near-interfacial O_i defect in an a-HfO₂/a-InGaZn₄O₇ stack, 7.1 Å into the amorphous InGaZn4O7 from interface 1, bonded to 1 In + 1 O + 1 Zn at charge 0, bonded to 1 Ga + 1 In + 1 Zn at charge -2 by HISS (remark: one site in one model; a metastable level in HSE06; the defect moves or rebonds away from this site; not converged with the cell's size; the same calculation in HSE06 missed its lab check) => trap energy ET − EV for the -1/-2 transition, with respect to the a-InGaZn₄O₇ valence band 1.86 eV